Calculated properties

HSE06 run on GaAs, interstitial cobalt atom, charge +1, spin 1, about Td symmetry, nucleus: As with 4 Ga at 2.45 to 2.46 Å, 6.34 Å from the atom with the most spin, mean of 24 alike (remark: the isotropic part lacks core polarization; in a test radical the isotropic part was over 25% off the all-electron value) finished: ⁷⁵As hyperfine principal component A_1 (ordered by increasing magnitude) = 1.21 MHz, intermediate-magnitude principal value of the ⁷⁵As hyperfine tensor = 1.26 MHz, ⁷⁵As A-tensor principal value A_3 (ordered by increasing magnitude) = 1.89 MHz